Computed values

1. Li2LaNpO6 (R-3): r2SCAN shifted to the HSE06 gap + SOC refractive index at 589 nm (across c) 2.14, refractive index at 589 nm (along c) 2.12
2. MnVAsO$_6$ (P$\bar{3}$1c, No. 163): r2SCAN+U shifted to the HSE06 gap refractive index at 589 nm (across c) 3.10, refractive index at 589 nm (along c) 3.07